First-principles data

Task: estimate the HSE06 hybrid DFT result for a Zr dopant on an Al site (Zr_Al) in α-aluminum(III) oxide (R3̄c) (charge 0, spin 1/2, about C1 symmetry, nucleus: Al with 6 O at 1.83 to 1.98 Å, 3.64 Å from the atom with the most spin) (remark: the isotropic part lacks core polarization).
Answer: isotropic hyperfine parameter a for ²⁷Al 18.2 MHz and ²⁷Al dipolar hyperfine coupling b (A∥ = a_iso + 2b) 0.94 MHz